We ran r2SCAN meta-GGA on B<sub>2</sub>CeRh<sub>3</sub> in P6/mmm, no. 191 and found that its bulk modulus B is 220 GPa.
We ran r2SCAN+rVV10 on BN4S4F3 in P21/c and found that its theoretical band-gap energy is 1.84 eV.
When the (100) surface plane of LaO<sub>4</sub>Sb in P2<sub>1</sub>/c, no. 14 is calculated with r2SCAN meta-GGA, the NH<sub>3</sub> adsorption energy ΔE<sub>ads</sub> in the molecular state from r2SCAN is -0.83 eV.
In the lab, Co17Y2 (R-3m) shows a saturation magnetisation of 1.26 T (Th2Zn17 type). We ran r2SCAN meta-GGA on Th2Zn17-type Co<sub>17</sub>Y<sub>2</sub> and found that its largest atomic magnetic moment is 1.96 μB, its net magnetization is 1.40 T, its magnitude of the spin polarization at the Fermi level is 65 % and its lowest energy among non-FM spin configurations, referenced to FM is 100 meV per magnetic atom.
When Ba<sub>6</sub>Na<sub>2</sub>Ni in Fm-3m, no. 225 is calculated with r2SCAN meta-GGA, the D<sub>calc</sub> is 3.18 g/cc, the energy relative to the most stable decomposition products is 22 meV atom⁻¹, the atomisation energy per atom is 2.11 eV per atom and the Fermi-level density of states is 0.80 per eV per atom.
We ran r2SCAN meta-GGA on BFeSi in Pnnm, no. 58 and found that its bulk modulus B is 152 GPa.
We ran r2SCAN meta-GGA on Ca<sub>2</sub>Co<sub>3</sub>O<sub>8</sub> in C2/m, no. 12 and found that its formation energy per atom is -1.85 eV per atom.
When Mg<sub>2</sub>N<sub>2</sub>Sr in P-3m1, no. 164 is calculated with r2SCAN meta-GGA, the elongation of the equilibrium crystal habit is 1.13, the flatness of the equilibrium crystal shape is 1, the Wulff area fraction of the main facet family is 89 %, the average surface energy of the equilibrium crystal shape is 0.86 J m-2, the E<sub>form</sub> (5 nm NP) is -0.761 eV per atom and the particle sphericity from the Wulff construction is 0.836.
We ran r2SCANh on In<sub>26</sub>N<sub>27</sub>Pb in F-43m, no. 216 and found that its volume per atom is 15.6 Å3/atom.
We ran r2SCAN meta-GGA on the (110) surface of Ca23MgHf4O32 in Cmmm and found that its surface energy γ is 0.83 J m-2.
When Ge<sub>2</sub>Ni<sub>4</sub>Sc in P4<sub>2</sub>/mnm, no. 136 is calculated with r2SCAN meta-GGA, the net spin moment is 0.00 Bohr magnetons per atom.
When the (01-15) surface of CdInAsTe in R3m is calculated with r2SCAN+rVV10, the surface energy γ is 0.62 J m-2.
We ran r2SCAN meta-GGA on the (211) surface plane of CaCu<sub>4</sub>P<sub>2</sub> in P4<sub>2</sub>/mnm, no. 136 and found that its surface energy γ is 1.00 J m-2.
When Al<sub>2</sub>CaNi<sub>3</sub> in P6/mmm, no. 191 is calculated with r2SCAN+rVV10, the net spin moment is 0.00 Bohr magnetons per atom.
We ran r2SCAN+rVV10 on the (130) surface plane of AlLa<sub>2</sub>Zn<sub>5</sub> in Cmcm, no. 63 and found that its surface energy γ is 1.31 J m-2.
As measured, Bi2Pb2Te5 (Pb2Bi2Se5 type, P-3m1) has a density of 8.1 g/cm³ (film, from lattice parameters, electron diffraction). When Bi<sub>2</sub>Pb<sub>2</sub>Te<sub>5</sub> in P-3m1, no. 164 is calculated with vdW-DF3-opt2, the D<sub>calc</sub> is 7.86 g/cc and the energy relative to the most stable decomposition products is 5 meV atom⁻¹.
We ran r2SCAN meta-GGA on neutral V<sub>N</sub> in AlCNSi in P3m1, no. 156 (N-rich growth conditions) and found that its formation enthalpy is 6.29 eV.
We ran r2SCAN meta-GGA on the (110) surface plane of NbW in Cmmm, no. 65 and found that its surface energy γ is 3.18 J m-2.
We ran r2SCAN, against HSE06's band edges on N on S's site in CdZnS2 in P-4m2 and found that its donor level below the CBM is 2.36 eV, its acceptor level above the VBM is 0.70 eV and its distance of the deepest charge transition level from the closer band edge is 0.70 eV.
We ran HSE06 hybrid DFT on InNOZn in Pca2<sub>1</sub>, no. 29 and found that its theoretical direct band gap is 1.35 eV, its theoretical energy gap including spin-orbit interaction is 1.35 eV, its D<sub>calc</sub> is 6.37 g/cc and its energy relative to the most stable decomposition products is 74 meV atom⁻¹.
We ran r2SCAN meta-GGA on the (110) surface of ScAl26P27 in F-43m and found that its ionisation energy is 6.04 eV.
We ran r2SCAN meta-GGA on B<sub>i</sub> in Ni<sub>7</sub>PtSi<sub>8</sub> in P-1, no. 2 (remark: with the framework broken) and found that its single-atom boron binding energy in the host is -2.08 eV.
When Pt2Bi5 in C2/c is calculated with r2SCAN+rVV10, the net spin moment is 0.00 Bohr magnetons per atom.
We ran r2SCAN meta-GGA on a neutral O vacancy in YAlO3 in Pnma (O-rich) and found that its formation enthalpy is 7.08 eV.
When Ca8La8Fe8Sn7RuO48 in P1 is calculated with r2SCAN+U, the shear modulus μ is 80 GPa and the E is 208 GPa.
When cubic Br<sub>3</sub>CaCs is calculated with r2SCAN+rVV10, the net spin moment is 0.00 Bohr magnetons per atom.
When Mg<sub>5</sub>Sc<sub>6</sub>Sn in Cmmm, no. 65 is calculated with r2SCAN meta-GGA, the net spin moment is 0.00 Bohr magnetons per atom.
We ran r2SCAN+rVV10 on the (100) surface plane of B<sub>4</sub>Ru in Pmmn, no. 59 and found that its vacuum work function is 5.09 eV.
When HNaO (Cmcm) is measured, the density is 2.03 g/cm³ and the cohesive energy is 999.75 kJ/mol, or 3.4539 eV per atom (298 K). We ran r2SCAN meta-GGA on α-HNaO in Cmcm, no. 63 and found that its D<sub>calc</sub> is 2.11 g/cc, its energy relative to the most stable decomposition products is 9 meV atom⁻¹ and its atomisation energy per atom is 3.52 eV per atom.
When AuCu3-type Pb<sub>3</sub>Pu is calculated with r2SCAN meta-GGA, the largest atomic magnetic moment is 5.41 μB, the net magnetization is 0.00 T, the magnitude of the spin polarization at the Fermi level is 0.00 % and the lowest energy among non-FM spin configurations, referenced to FM is -48 meV per magnetic atom.
When CdGa2Se2S2 in C2 is calculated with r2SCAN meta-GGA, the shear modulus μ is 22 GPa and the E is 57 GPa.
We ran r2SCAN meta-GGA on the (10-2) surface plane of Mg<sub>2</sub>O<sub>12</sub>Zr<sub>5</sub> in P1, no. 1 and found that its surface energy γ is 1.11 J m-2.